Simulation summary

compound & space group & functional & result \\
\hline
Sr$_2$P$_4$O$_{12}$·6H$_2$O & P$\bar{1}$ & DFT (r2SCAN) & C24 3.7 GPa; C25 -0.1 GPa; C26 7.5 GPa; C34 2.5 GPa; C35 -0.8 GPa; C36 -2.0 GPa \\
Al2 Cu1 Y1 & Cmcm & DFT (r2SCAN) & C44 66.2 GPa; C55 58.0 GPa; C66 57.3 GPa \\
Cu1 Lu3 O6 & P$\bar{1}$ & DFT (r2SCAN) & C11 261 GPa; C12 106 GPa; C13 128 GPa; C22 376 GPa; C23 96.2 GPa; C33 241 GPa \\
Ba1 La2 Se4 & Cmcm & r2SCAN+rVV10 & C44 19.4 GPa; C55 17.9 GPa; C66 32.9 GPa \\
Al12 Co1 Mn1 & Amm2 & DFT (r2SCAN) & C44 72.8 GPa; C55 73.1 GPa; C66 41.3 GPa \\
Ir1 Mn2 Pt9 & P4/mmm & DFT (r2SCAN) & C11 341 GPa; C12 203 GPa; C13 194 GPa; C33 334 GPa; C44 108 GPa; C66 110 GPa \\
high-temperature clinoenstatite (magnesium metasilicate) & C2/c & DFT (r2SCAN) & C11 205 GPa; C12 82.3 GPa; C13 91.5 GPa; C22 169 GPa; C23 72.0 GPa; C33 229 GPa \\
Sn4 Sr3 Zn2 & C2/m & DFT (r2SCAN) & C44 26.5 GPa; C55 28.2 GPa; C66 34.1 GPa; C15 -6.5 GPa; C25 -7.6 GPa; C35 -13.0 GPa \\
Bi1 Ca2 O4 & Fd$\bar{3}$m & DFT (r2SCAN) & C11 154 GPa; C12 83.3 GPa; C44 36.2 GPa \\
F4 In1 V1 & C2/c & r2SCAN+U & C44 51.2 GPa; C55 21.4 GPa; C66 24.7 GPa; C15 6.4 GPa; C25 -1.3 GPa; C35 -11.3 GPa \\
Ag1 B2 Ba2 O6 & C2/m & DFT (r2SCAN) & C44 30.2 GPa; C55 23.8 GPa; C66 15.5 GPa; C15 4.9 GPa; C25 1.9 GPa; C35 6.1 GPa \\
P1 Se1 & P2$_1$/c & r2SCAN+rVV10 & C46 0.5 GPa \\
Au1 Ga3 La2 & Pmm2 & DFT (r2SCAN) & C44 43.4 GPa; C55 30.3 GPa; C66 37.1 GPa \\
Ir2 La1 N1 Si2 & I4/mmm & DFT (r2SCAN) & C11 304 GPa; C12 155 GPa; C13 128 GPa; C33 395 GPa; C44 87.3 GPa; C66 135 GPa \\
Nb2 S1 Se3 & P3m1 & r2SCAN+rVV10 & C11 160 GPa; C12 56.1 GPa; C13 11.3 GPa; C33 43.7 GPa; C44 12.7 GPa; C14 0.2 GPa \\
Sr2Pt4P3 & I-4m2 & DFT (r2SCAN) & C11 189 GPa; C12 85.8 GPa; C13 93.8 GPa; C33 229 GPa; C44 48.0 GPa; C66 10.2 GPa \\
V5W4Ru & P4/mmm & DFT (r2SCAN) & C11 432 GPa; C12 190 GPa; C13 172 GPa; C33 443 GPa; C44 68.0 GPa; C66 70.1 GPa \\
Ga2 Sr2 Zn1 & C2/m & DFT (r2SCAN) & C44 29.6 GPa; C55 18.3 GPa; C66 24.5 GPa; C15 0.4 GPa; C25 -4.6 GPa; C35 3.7 GPa \\
Ba1 Ir2 P2 & I4/mmm & DFT (r2SCAN) & C11 245 GPa; C12 109 GPa; C13 54.0 GPa; C33 133 GPa; C44 31.6 GPa; C66 123 GPa \\
ErBi2O4Cl & P4/mmm & DFT (r2SCAN) & C11 185 GPa; C12 101 GPa; C13 32.2 GPa; C33 92.0 GPa; C44 24.8 GPa; C66 95.9 GPa \\
Ag5 F2 S1 & Cm & DFT (r2SCAN) & C11 119 GPa; C12 65.3 GPa; C13 71.0 GPa; C22 72.9 GPa; C23 67.0 GPa; C33 96.3 GPa \\
thallium tetrathiophosphate (Tl$_3$PS$_4$) & Pnma & r2SCAN+rVV10 & C44 1.2 GPa; C55 9.5 GPa; C66 8.2 GPa \\
EuAl2Cl8 & P2/c & r2SCAN+rVV10 & C11 16.1 GPa; C12 5.8 GPa; C13 11.7 GPa; C22 44.3 GPa; C23 14.9 GPa; C33 36.2 GPa \\
Ba2 Ir1 O6 Sc1 & Fm$\bar{3}$m & DFT (r2SCAN) & C11 300 GPa; C12 96.7 GPa; C44 87.6 GPa \\
ferric hypophosphite (Fe(H$_2$PO$_2$)$_3$) & R$\bar{3}$ & r2SCAN+rVV10 & C15 2.7 GPa \\
Fe4 Si2 Y1 & Pnnm & DFT (r2SCAN) & C44 59.0 GPa; C55 117 GPa; C66 90.1 GPa \\
Co1 Cu1 In1 Zr1 & F$\bar{4}$3m & DFT (r2SCAN) & C11 192 GPa; C12 98.8 GPa; C44 88.1 GPa \\
Cr6 Ge6 Sc1 & Amm2 & DFT (r2SCAN) & C44 83.2 GPa; C55 92.5 GPa; C66 88.7 GPa \\
Al1 Mo1 Ti2 & Fm$\bar{3}$m & DFT (r2SCAN) & C11 222 GPa; C12 126 GPa; C44 56.3 GPa \\
SrI2-type calcium chloride & - & DFT (r2SCAN) & C11 65.8 GPa; C12 18.8 GPa; C13 22.9 GPa; C22 52.2 GPa; C23 28.8 GPa; C33 75.1 GPa \\
Mn1 Te6 Ti3 & R$\bar{3}$ & DFT (r2SCAN) & C11 86.2 GPa; C12 23.2 GPa; C13 23.0 GPa; C33 54.4 GPa; C44 29.6 GPa; C14 -0.8 GPa \\
rock-salt cadmium telluride & Fm$\bar{3}$m & r2SCAN+rVV10 & C11 99.4 GPa; C12 36.2 GPa; C44 18.9 GPa \\